ScAsSb (P4/nmm) | PBEsol | frequency of the lowest Γ-point optical mode (negative values denote imaginary frequencies): -29.02 cm-1
CuWBa2O6 (I4/mmm, no. 139) | BEEF-vdW | net spin moment: 0.10 μ_B/atom
Co10VTa5 (Immm, no. 71), biaxially strained by -1.5% in the (001) plane | r²SCAN (remark: doubtful: it relaxed to a cell whose proportions differ from the given one's by over 8%) | V/N: 12.8 Å^3/atom
MoHfN2 (P-6m2, no. 187), biaxially strained by -2.25% in the (10-10) plane | PET-MAD-S 1.6 (machine-learned potential) | strain energy per atom: 15.26 meV/atom | average in-plane normal stress (+ tensile, − compressive): -10.38 GPa
Cu5PO4Te (P4/nmm, no. 129) | r²SCAN | calculated smallest valence-to-conduction band gap at the same k-point: 1.233 eV
TiMn2Te6 (C2/m) | HSE06 | highest spin moment of any atom: 3.822 μ_B
Sr4PSbICl (P-1), P2/m order | SevenNet-l3i5+D3(BJ) (machine-learned potential) | V/N: 33.9 Å^3/atom
MoV2TaO6 (R3, no. 146), biaxially strained by -0.8% in the (0001) plane | LDA | calculated band gap: 0.00 eV
Ta4Rh (I4/m) | HSE06 | calculated band gap: 0.00 eV
Sr3N2 (P-3m1, no. 164) | RPA@r²SCAN | E_f: -0.54 eV per atom; vs measured: Sr3N2 (phase not stated): formation enthalpy -93.4 kcal/mol (298 K)
ZrSe2, sheet | LDA | calculated band gap: 0.26 eV
MnCuRbTe2 (I-4m2, no. 119) | r²SCAN | V/N: 29.3 Å^3/atom